Formula & System & Theory & Remark & Solute binding energy relative to a substitutional site in bulk RuAl, negative if bound [eV] \\
\hline
Ti substituting for Ru at the Σ5 (310)[001] symmetric tilt grain boundary in CsCl-type RuAl & substituting for Ru 1.2 Å from the boundary plane, one solute atom per 0.84 nm² & DFT (r2SCAN) & not checked against measurements & 0.25 \\